crystal	case	functional	Cu–Cu separation of the most stretched neighbour pair at 0% strain [Å]	largest void radius r_void to the nearest atomic center at ε = 0% [Å]
Σ5 (310)[001] symmetric tilt grain boundary in fcc Cu	pulled along its normal at 0 K with the lateral lattice held, 40-site bicrystal 3.6 Å across at its narrowest with boundaries 12 Å apart, 520 eV cutoff, strain counted from the clean bicrystal's length	r²SCAN	2.89	2.0